Computed values

Boltzmann equation in r²SCAN predicts that RbGaO₂ (Pna2₁) (temperature: 300) has a mean width of the phonons, as a share of their frequency, at 300 K by the Boltzmann equation in r2SCAN of 8.6 %.
Boltzmann equation in r²SCAN gives Cd₄B₆O₁₃ (I4̄3m) (temperature: 300) a mean width of the phonons, as a share of their frequency, at 300 K by the Boltzmann equation in r2SCAN of 1.3 %.
Boltzmann equation in r²SCAN predicts that SrLaAgBr₆ (P6̄) (temperature: 300) has a mean width of the phonons, as a share of their frequency, at 300 K by the Boltzmann equation in r2SCAN of 9.1 %.